Simulation summary

With r2SCAN, we obtain for thallium barium tantalum oxide (TlBa2TaO6) (Fm-3m) an average volume per atom of 15.0 Å^3/atom. With r2SCAN+rVV10, we obtain for Cs4Cr6S7 (P-6m2) a formation energy from the elements of -0.96 eV/atom. Calculations on Rb3Cs3SeS2 (P-62m) with HSE06 yield a calculated VBM–CBM gap of 2.88 eV. With r2SCAN, we obtain for thallium magnesium fluoride (Tl2MgF4) (I4/mmm) a magnetization M of 0.00 Bohr magnetons per atom. Calculations on Tl2HgPdF6 (Fm-3m) (transition: Néel) with r2SCAN fit to orders yield a Curie-Weiss temperature from energy mapping of -407 K, a spin-wave bandwidth from exchange constants fitted to magnetic orderings of 77 meV and a spin-wave velocity v_sw from exchange constants fitted to different magnetic orders of 51.3 km s⁻¹. Calculations on thorium osmium boride (ThOs2B2) (Fddd) with r2SCAN yield a shear elastic modulus of 61 GPa and an elastic modulus of 168 GPa. With r2SCAN, we obtain for CsK2CuO2 (I4/mmm) an O p-orbital contribution to the top of the valence band of 53 % and a Cu d-orbital contribution to the top of the valence band of 43 %. With r2SCAN+D4, we obtain for TaI2Cl3 (Pmmn) a magnetization M of 0.00 Bohr magnetons per atom. Calculations on zirconium cobalt silicide (ZrCoSi) (Pnma) with r2SCAN yield a calculated VBM–CBM gap of 0.00 eV. In the lab, FeCrO3 (R-3c) shows a density of 5 g/cm³. Calculations on iron chromium oxide (FeCrO3) (R-3) with PBE+U yield a density of 5.04 g/cm3. With HSE06, we obtain for potassium manganese iron selenide (KMnFeSe3) (C222_1) a calculated E_g^dir of 1.79 eV. Calculations on Ba3Y4O9 (R32) (temperature: 1200) with PET-MAD corrected by r2SCAN, by heating in classical dynamics yield a temperature of the first symmetry change of the time-averaged structure in molecular dynamics with a DFT-corrected potential of 188 K. Calculations on Al2TeS2 (Cmc2_1) with HSEsol yield a calculated E_g^dir of 3.09 eV, a density of 3.26 g/cm3 and a signed distance to the hull of all other phases (positive above) of 56 meV/atom. Calculations on Cs3KFeSe3 (P31c) with r2SCAN+rVV10 yield a maximum local moment m_max of 3.28 μB, a saturation magnetisation μ_0M_s of 0.00 T and an energy advantage of parallel spin alignment over the best alternative arrangement of -1 meV per magnetic atom. With r2SCAN, we obtain for sodium aluminum hydride (NaAlH2) (Cmcm) a magnetization M of 0.00 Bohr magnetons per atom. With r2SCAN+rVV10, we obtain for potassium sodium bismuth fluoride (KNa2BiF6) (Pmn2_1) a formation energy from the elements of -2.86 eV/atom. Calculations on iron chromium sulfide (FeCrS3) (R3c) with r2SCAN yield a formation energy from the elements of -0.73 eV/atom. Calculations on cesium calcium rhodium arsenide (CsCaRh4As4) (P4/mmm) with r2SCAN yield a magnetization M of 0.00 Bohr magnetons per atom. With r2SCAN, we obtain for intermetallic La2CoSn4 (Amm2) a density of 7.25 g/cm3, a signed distance to the hull of all other phases (positive above) of 6 meV/atom, a cohesive energy per atom of 4.28 eV/atom and a N(E_F) of 0.40 per eV per atom. With r2SCAN, we obtain for sodium cobalt aluminum oxide (Na3CoAl2O6) (C2/m) a magnetization M of 0.00 Bohr magnetons per atom. With the RPA on the volume (on PBEsol's orbitals), we obtain for cesium hexaiodotellurate (P-3m1) a V_RPA of 44.50 Å^3/atom. Calculations on RuB (P-6m2) with r2SCAN yield a formation energy from the elements of -0.36 eV/atom. Calculations on sodium gadolinium mercury oxide (NaGdHgO3) (P2_1/m) with r2SCAN yield a maximum local moment m_max of 6.83 μB, a saturation magnetisation μ_0M_s of 0.00 T and an energy advantage of parallel spin alignment over the best alternative arrangement of -3 meV per magnetic atom. Calculations on BaZnAsF (P4/nmm) with HSE06 yield a calculated E_g^dir of 1.00 eV. With r2SCAN+U fit to orders, Monte Carlo, we obtain for Fe2MnO2F4 (P4_2/mnm) (transition: Néel) a Néel temperature T_N from a fit to the energies of magnetic orderings of 350 K. Calculations on Li7Fe4O12 (P1) with r2SCAN+U yield a density of 3.81 g/cm3 and a signed distance to the hull of all other phases (positive above) of 52 meV/atom. Calculations on intermetallic TiMo2Mn4Al (R-3m) with r2SCAN yield a density of 7.86 g/cm3, a cohesive energy per atom of 4.10 eV/atom and a N(E_F) of 0.371 per eV per atom. Calculations on strontium rhodium silicide (SrRh3Si2) (Imma) with r2SCAN yield a formation energy from the elements of -0.95 eV/atom. With PBE, we obtain for lithium hexafluorostannate (P4_2/mnm) a density of 3.80 g/cm3, a signed distance to the hull of all other phases (positive above) of -113 meV/atom and a cohesive energy per atom of 4.22 eV/atom. With r2SCAN+U+rVV10, we obtain for MoI3Cl6 (R-3) a calculated VBM–CBM gap of 1.84 eV. With r2SCAN+rVV10, we obtain for 1T-PdS2 (P-3m1) a calculated minimum vertical gap of the isolated monolayer minus its band gap of 0.27 eV, a monolayer ionization potential of 6.56 eV, a vacuum level difference across the freestanding monolayer of 0.00 eV, a calculated bulk-to-monolayer band-gap widening of 1.36 eV and an isolated-layer net areal moment density m/A of 0 μB per nm². With r2SCAN, we obtain for Cu4GeO8 (F-43m) an average volume per atom of 10.5 Å^3/atom.